formula; space group; theory; result
Ga2Zr; Imma, #74; r2SCAN meta-GGA; "ρ 7.33 g/cm3; decomposition energy ΔEd (compound minus competing phases) -19 meV/atom; cohesive energy Ec 4.43 eV/atom; D(EF) 0.15 per eV per atom"
ScNaSe2; R-3m, #166; r2SCAN meta-GGA; heat of formation -1.85 eV/atom
GaW6Si(001) surface; Pmma, #51; r2SCAN meta-GGA; surface energy σ 1.68 J m⁻²
SnMg2I6; P-31m, #162; HSE06 hybrid DFT; calculated band-gap energy 3.17 eV
La2GeS(10-14) surface; R-3m, #166; r2SCAN+rVV10; surface energy σ 0.79 J m⁻²
CuBi2YO4Cl2; I-4m2, #119; HSE06 hybrid DFT; heat of formation -1.78 eV/atom
NbGeAs; P4/nmm, #129; r2SCAN meta-GGA; mean atomic volume 17.0 Å³/atom
AlFe(102) surface; P21/m, #11; r2SCAN meta-GGA; WF 4.51 eV
Hf6Sc5N12; P-3m1, #164; r2SCAN meta-GGA; "decomposition energy ΔEd (compound minus competing phases) 122 meV/atom; cohesive energy Ec 6.98 eV/atom; D(EF) 0.15 per eV per atom"
Zn4Mg4P12ON24; Cm, #8; r2SCAN+rVV10; calculated band-gap energy 3.12 eV
Hf2ThSe6; P-31m, #162; HSE06 hybrid DFT; calculated band-gap energy 1.88 eV
Cu2S3; P-3m1, #164; r2SCAN meta-GGA; total magnetic moment per atom 0.00 μB/atom